DFT results

Compound & Symmetry & Theory & Result \\
\hline
La2Pt8Sb & Amm2 & r²SCAN & electronic density of states at the Fermi level N(E$_{F}$) 0.48 per eV per atom \\
Ta$_{2}$S$_{3}$ & No. 11 & r²SCAN & ε″ (interband, 3 eV) 10; ε″ (interband, 5 eV) 8.1 \\
CaMg$_{5}$Pt$_{2}$ & No. 71 & r²SCAN & optical dielectric constant (real part, 633 nm) -13; imaginary dielectric function ε$_{2}$(633 nm) 11 \\
Sc$_{4}$Rh$_{7}$Sn$_{6}$ & No. 229 & r²SCAN & electron occupation of the 3d subshell per scandium atom 1.7; Sc 3d-band center vs. E$_{F}$ (occupied states) -2.19 eV; electron occupation of the 4d subshell per rhodium atom 8.4; Rh 4d-band center vs. E$_{F}$ (occupied states) -2.43 eV; electron occupation of the 5s subshell per tin atom 1.3; Sn 5s-band center vs. E$_{F}$ (occupied states) -7.99 eV \\
Sr$_{3}$Ni$_{6}$Sb$_{4}$As$_{2}$ & No. 71 & r²SCAN & L* 74; colour parameter a* 4; b* value 16; colour coordinate C* (CIELAB) 17 \\
Rh2SiAs & Pmn21 & r²SCAN & formation energy per atom -0.71 eV per atom \\
ordered Ba$_{1.5}$Sr$_{0.5}$Zn & No. 123 & r²SCAN & formation energy per atom -0.12 eV per atom \\
CsKTe5 & Cm & r²SCAN+rVV10 & G 8.6 GPa; modulus of elasticity 22.1 GPa; Poisson ratio 0.29; ρ$_{calc}$ 4.87 g cm⁻³; bulk modulus of elasticity 17.1 GPa; Ranganathan–Ostoja-Starzewski anisotropy index 1.9 \\